Calculated properties

Formula & System & Method & Remark & Electric quadrupole coupling constant C_Q of the O-17 nucleus [MHz] \\
\hline
low-density amorphous structure of InGaZnO$_{4}$ at 4.75 grams per cubic centimetre & O atom (bonded to 1 In, 2 Ga and 1 Zn; to 1 In and 2 Ga without the defect; 2.86 Å from the defect) at interstitial H (charge -1; as H on metal; nearest metals Ga at 1.5 Å, Ga at 3.2 Å and In at 4.0 Å) & LAK on r2SCAN geometries & such values missed their lab check; a learned potential made the glass; usually not the lowest form at this charge & 1.68 \\